Calculated properties

ordered NbReSe$_{3.5}$Te$_{0.5}$ in Pm, (001) plane strained biaxially by -3%
functional: PBE+D3(BJ)
cell parameter a: 5.799 angstrom
length of lattice vector b: 3.194 angstrom
c-axis lattice parameter: 12.79 angstrom
calculated density: 8.677 g/cm³
mean NN distance: 2.549 angstrom
d$_{min}$(Se–first shell): 2.480 angstrom